DFT results

amorphous InGaZnO4 of low density (5.24 g/cm³), In atom (with a share of the trapped electrons; neighbours O at 2.07, 2.12 and 2.23 Å; nearest metal Ga at 2.67 Å; 1.41 Å from the defect) at an O vacancy (charge 0; the missing O was bonded to 1 In, 1 Ga and 1 Zn; nearest metals In at 1.4 Å, Ga at 1.4 Å, Zn at 2.6 Å, Zn at 3.4 Å and Zn at 3.5 Å) / LAK ΔSCF on r2SCAN geometries (remark: not checked against measurements; a learned potential made the glass) / In 3d chemical shift in binding energy, referenced to the average of all In sites in the defect-free film: 0.07 eV